Computed values

compound & space group & method & ΔH$_{mix}$ relative to CN (Pnnm) and SiN (Pnnm) [meV/atom] \\
\hline
Si3CN4 & Pm & hybrid DFT (HSE06) & 191.8 \\